First-principles data

crystal; symmetry; case; functional; remark; result; observed
AgCa2GaTe4; I-42m; -; MACE-MPA-0 (machine-learned potential); -; formation energy from the elements -0.82 eV/atom; -
PdAlSb; F-43m; on the lattice of NiAlSb; HSE; -; wavenumber of the lowest-lying optical phonon at the Brillouin zone centre (negative if imaginary) 227.1 cm-1; -
SrCuGa; P63/mmc; -; GGA-PBEsol; -; calculated E_gap 0.00 eV; -
Co4CuAgAl2; Cmmm; +1.5% biaxial strain in the (001) plane; EAM (force field); -; wavenumber of the lowest-lying optical phonon at the Brillouin zone centre (negative if imaginary) 65.36 cm-1; -
Ga3AlAs4; Amm2; -; SOGGA11; -; calculated minimum vertical band gap 0.931 eV; Ga0.75Al0.25As (alloy, F-43m): band gap = 1.81 eV (film, 300 K, direct, reflectivity)
CsCd2BO3BrCl; R3; -; DFT-LDA; doubtful: it includes the strain energy of another functional's geometry; formation energy from the elements -1.81 eV/atom; -
KAgO2; C2/c; +1.5% biaxial strain in the (001) plane; r²SCAN; -; "strain energy 1.364 meV/atom; mean in-plane stress σ∥ (positive = tensile) 0.710 GPa"; -
SrMg2In2; I4/mmm; -; optB86b-vdW; -; average volume per atom 28.2 Å³/atom; -
Sr2Hf2ZrO8; C2/m; -; HSE; -; calculated E_gap 5.73 eV; -
CoS2; Pnnm; -; GGA-PBEsol; -; net spin moment 0.30 μ_B/atom; CoS2 (pyrite, Pa-3): saturation moment per atom = 0.293 μB
Ir4CuAl3; P4/mmm; -; MACE-MPA-0 (machine-learned potential); without LO-TO splitting; highest optical phonon frequency at Γ 388 cm-1; -
Mg2ZrO4; Pbam; -; M06; -; calculated E_gap 6.30 eV; -
Rb4SSe; P4/mmm; -; HSE; -; average volume per atom 41.5 Å³/atom; -
InGaP2; R-3m; -; HSE; -; calculated E_gap 0.60 eV; Ga0.5In0.5P (alloy, F-43m): band gap = 1.9 eV (298 K, direct, random alloy (disordered Ga/In))
In2Ga5As7; R3m; -; PBE0; -; calculated E_gap 1.27 eV; -
Li2HgSnSeTe3; Cm; +2.4% uniaxial strain along [010]; DD-r2SCANH; -; calculated E_gap 1.32 eV; -
Nb2TaC3; Immm; -; HSE; -; average volume per atom 11.0 Å³/atom; -
CaRhAg; Imma; -; r²SCAN; -; "λ 0.574; electron MFP at 300 K 4.638 nm"; -
Mg4PtCu; I422; -; PET-MAD-S 1.6 (machine-learned potential); -; "Hill shear modulus 29.08 GPa; E_VRH 75.73 GPa; second-order elastic constant C11 91.30 GPa; second-order elastic constant C12 67.58 GPa; second-order elastic constant C13 35.33 GPa; second-order elastic constant C33 115.7 GPa"; -
GaAl3P2Bi2; R3m; -; N12; -; wavenumber of the lowest-lying optical phonon at the Brillouin zone centre (negative if imaginary) 29.05 cm-1; -
Ti3Pd2Zn; P4mm; -; r2SCAN+D3(BJ); -; average volume per atom 15.2 Å³/atom; -
CaLi2InS4; I-42m; on the lattice of CaAg2InS4; HSE; -; density of electronic states g(E) within roughly 0.2 eV on either side of the Fermi level 0.718 states/eV per atom; -
Cs2S; Fm-3m; -; CAM-B3LYP; -; calculated E_gap 5.40 eV; -
ScW5; Cmmm; -; GGA-PBEsol; without LO-TO splitting; highest optical phonon frequency at Γ 299 cm-1; -